First-principles data

According to GGA-PBEsol, a neutral Ag vacancy in Mg2AuAg (#123) (32 atoms/cell) has a density of states within about 0.4 eV of the Fermi level of 0.289 states/eV per atom. According to TPSS, Sb at the Sn position in SnC (#166) (1/14 substitution) (remark: doubtful: it includes the strain energy of another functional's geometry) has a substitution energy of 1.07 eV. At the r²SCAN level, P at the S position in Y4SeS2 (#166) (1/8 substitution) shows a lattice constant a of 3.915 Å, a lattice constant c of 38.52 Å, a mean distance from the doped site to its 6 nearest neighbours of 2.734 Å and a change in volume per atom of 0.557 %. According to r²SCAN, Pd4Bi4Te3Se (#146) has a volume of 24.8 Å³ per atom. At the r²SCAN+SOC level, Se at the As position (site 2 of 4) in Ga8P3As4Sb (#6) (1/8 substitution) (remark: doubtful: it includes the strain energy of another functional's geometry) shows a substitution energy of 0.50 eV. According to HSE, KTe (11-20) (#194) (d_slab = 5.6 Å) has a surface energy of 0.20 J/m². According to GGA-PBEsol, Pt4Ni8Al11Ga (#139) has a density of states within about 0.4 eV of the Fermi level of 0.405 states/eV per atom. At the r²SCAN level, In substituting for Ge in β-MoGe2 (I4/mmm) (1 in 18) shows a lattice constant a of 3.330 Å, a lattice constant c of 8.279 Å, a mean distance from the doped site to its 10 nearest neighbours of 2.789 Å and a change in volume per atom of 1.703 %. According to HSE, CdAl4Sb4S (11-20) (#160) (d_slab = 8.7 Å) has a theoretical band gap of 1.66 eV. According to r²SCAN, a neutral La vacancy in LaAu2Zn2 (#139) (25-atom supercell, elemental reference states) has a defect formation energy of 3.73 eV. At the HSE12s level, AuBiTe (001) (#198) (d_slab = 10.3 Å) shows a theoretical smallest direct gap of 0.335 eV. At the PET-OMat-S (machine-learned potential) level, the (100) surface of Pt2Cu5Ge (Pbam) (10.5 Å film) shows a surface energy of 1.60 J/m². According to HSE, Mo at the Ru position in Ru2ZnO6 (#136) (1/8 substitution) (remark: doubtful: the average over energy may be far from the value at the Fermi level itself, and can even change the other way) has a density of states within about 0.4 eV of the Fermi level of 0.334 states/eV per atom. According to vdW-DF3-opt2, Ta5Rh4Pd (101) (#123) (d_slab = 11.2 Å) has a work function of 4.41 eV. According to rev-vdW-DF2, TiAl3N4 (#139) has a density of states within about 0.4 eV of the Fermi level of 0.278 states/eV per atom. According to GGA-PBEsol, CoAgAl2 (10-10) (#164) (d_slab = 9.8 Å) has a net moment of 0.07 μB per atom.